Simulation summary

* clean (10-10) surface of wurtzite ZnO, surface Zn atom (bonded to 3 O, and to S of the adsorbate; 0.1 Å above the adsorbate-free surface's top heavy atom; Zn-O 1.91 to 2.01 Å, Zn-adsorbate S 2.43 Å) beside reacted H2S (split into SH (on Zn) and H (on O)), adsorbate coverage of 0.75 per nm²: r²SCAN ΔSCF on r²SCAN+rVV10 geometries (remark: its lab check passed, but had no case like this; other products may be lower) Zn 2p3/2 chemical shift referenced to the substrate's own Zn 2p3/2 line 0.20 eV, Zn 2p3/2 core-level shift excluding final-state screening, relative to the same line of the substrate 0.20 eV, relaxation contribution to the Zn 2p3/2 chemical shift with respect to the substrate peak 0.00 eV